First-principles data

We ran HSE06-D3(BJ)//r2SCAN+rVV10 on the reaction PH3(g) → PH2* + H* (dissociative adsorption) at the two atoms of one dimer (bare Si and bare Si) on uncovered Si<sub>0.75</sub>Ge<sub>0.25</sub>(001) growth surface with 2×1 surface symmetry (surface supercell of 2.41 nm²) (remark: not checked against measurements; one random arrangement of the alloy) and found that its adsorption energy before reaction (negative if bound) is -1.52 eV and its reaction energy (from the separated reactants to the product) is -2.36 eV. We ran rev-vdW-DF2//r2SCAN+rVV10 on the reaction O-SiH2I* + H2O → O-SiH2(OH)* + HI (co-reactant's ligand exchange; following O-H* + SiH2I2 → O-SiH2I* + HI; the grafted Si is bonded to one O of the surface) on amorphous InGaZnO<sub>4</sub> with a surface OH concentration of 6.9 per nm² (surface supercell of 1.16 nm²) (remark: not checked against measurements; one patch of a glass that a learned potential made) and found that its adsorption energy before reaction (negative if bound) is -0.94 eV, its reaction energy (from the separated reactants to the separated products) is -0.05 eV, its reaction energy (from the separated reactants to the separated products, at the best site found) is -0.45 eV, its reaction energy (from the separated reactants to the adsorbed products, before desorption) is -0.51 eV and its desorption energy of the gaseous product is 0.45 eV. When the etch step (*Ge)2SiCl2 + Cl2(g) → (*Ge)SiCl3 + *GeCl (Cl2 breaking the Si-Ge back bond; once the site has reacted with 1 Cl2; Ge in place of two of the site's Si neighbours) on Si(100)-(2×1):Cl with one Cl on each dimer atom (cell area 1.18 nm²) is calculated with ωB97M-V//r2SCAN+rVV10 (remark: not checked against measurements; includes the strain of a crowded layer), the adsorption energy before reaction (negative if bound) is -0.18 eV and the reaction energy (from the separated reactants to the product) is -2.65 eV. We ran HSE06-D3(BJ)//r2SCAN+rVV10 on the reaction B-O-H* + Hf(NMe2)4 → B-O-Hf(NMe2)3* + HNMe2 (next cycle's ligand exchange; following O-H* + BCl3 → O-BCl2* + HCl and then O-BCl2* + H2O → O-BCl(OH)* + HCl and then O-BCl(OH)* + H2O → O-B(OH)2* + HCl; the grafted B is bonded to one O of the surface) on α-cristobalite SiO<sub>2</sub>(101) with 4.9 Q3 silanols (single Si-OH) per nm² (surface supercell of 1.63 nm²) (remark: not checked against measurements) and found that its adsorption energy before reaction (negative if bound) is -1.85 eV, its reaction energy (from the separated reactants to the separated products) is -1.11 eV, its reaction energy (from the separated reactants to the separated products, at the best site found) is -1.43 eV, its reaction energy (from the separated reactants to the adsorbed products, before desorption) is -2.72 eV and its desorption energy of the gaseous product is 1.61 eV. We ran rev-vdW-DF2//r2SCAN+rVV10 on the reaction SiH2Cl2(g) → SiHCl2* + H* (dissociative adsorption) at the two atoms of one dimer (bare Si and bare Si) on adsorbate-free Si(001)-(2×1) with one Sn atom immediately below the reaction site (surface supercell of 2.36 nm²) (remark: not checked against measurements) and found that its adsorption energy before reaction (negative if bound) is -0.34 eV and its reaction energy (from the separated reactants to the product) is -2.13 eV. When the etch step (*N)2(*NH)SiF + MeOH(g) → (*N)2SiF(OCH3)···*NH2 (MeOH adding across the Si-N back bond (to *NH)) on β-Si<sub>3</sub>N<sub>4</sub>(0001) terminated with 6.0 NH<sub>2</sub>/nm² and 6.0 NH/nm² (cell area 1.50 nm²) is calculated with ωB97M-V//r2SCAN+rVV10 (remark: not checked against measurements), the adsorption energy before reaction (negative if bound) is -0.48 eV and the reaction energy (from the separated reactants to the product) is 0.66 eV. When the ligand transfer F* + AlCl(CH3)2 → CH3* + AlFCl(CH3), which hands CH3 to a top Y atom (originally bonded to 8 F) on YF<sub>3</sub>(010) (cell area 1.66 nm²) is calculated with r2SCAN+rVV10 (remark: not checked against measurements), the adsorption energy before reaction (negative if bound) is -1.59 eV, the reaction energy (from the separated reactants to the separated products) is 0.95 eV, the reaction energy (from the separated reactants to the adsorbed products, before desorption) is -1.25 eV and the desorption energy of the gaseous product is 2.20 eV. We ran ωB97M-V//r2SCAN+rVV10 with a CCSD(T) cluster correction on the reaction SiH2(g) + CH3* → CH2(SiH3)* (insertion in a surface bond) at a surface C atom at a step's edge on otherwise H-terminated 4H-SiC(0001) with bilayer steps (neighbouring C site occupied by H, cell area 2.62 nm²) (remark: not checked against measurements; a structure isn't fully relaxed) and found that its adsorption energy before reaction (negative if bound) is -0.59 eV and its reaction energy (from the separated reactants to the product) is -2.25 eV. When the reaction Al(CH3)3(g) → Al(CH3)2* + CH3* (dissociative adsorption) at two bonded surface atoms (bare Ge and bare Ge) on otherwise H-covered Ge(110) (1.36 nm² cell) is calculated with HSE06-D3(BJ)//r2SCAN+rVV10 (remark: not checked against measurements), the adsorption energy before reaction (negative if bound) is -0.82 eV and the reaction energy (from the separated reactants to the product) is -2.10 eV. We ran ωB97M-V//r2SCAN+rVV10 on the reaction SiH2Cl2(g) → SiH2Cl* + Cl* (dissociative adsorption) at the two atoms of one dimer (bare Si and bare Si) on H-terminated Si<sub>0.5</sub>Ge<sub>0.5</sub>(001)-(2×1) apart from the reaction site (surface supercell of 2.46 nm²) (remark: not checked against measurements; one random arrangement of the alloy) and found that its adsorption energy before reaction (negative if bound) is -0.51 eV and its reaction energy (from the separated reactants to the product) is -2.49 eV. When the reaction N-H* + SiMe3(NMe2) → N-SiMe3* + HNMe2 (first ligand exchange) on GaN(10-10) with full NH<sub>2</sub> coverage of the surface Ga sites and full H coverage of the surface N sites (one per site) (surface supercell of 0.99 nm²) is calculated with ωB97M-V//r2SCAN+rVV10 (remark: not checked against measurements), the adsorption energy before reaction (negative if bound) is -0.65 eV, the reaction energy (from the separated reactants to the separated products) is -0.31 eV, the reaction energy (from the separated reactants to the adsorbed products, before desorption) is -0.74 eV and the desorption energy of the gaseous product is 0.43 eV. We ran r2SCAN+rVV10 on the reaction O-H* + Sn(NMe2)4 → O-Sn(NMe2)3* + HNMe2 (first ligand exchange) on hydroxylated rutile SnO<sub>2</sub>(110) with 4.7 terminal OH and 4.7 bridging OH per nm² (surface supercell of 1.29 nm²) (remark: not checked against measurements; sensitive to the slab's thickness) and found that its adsorption energy before reaction (negative if bound) is -1.09 eV.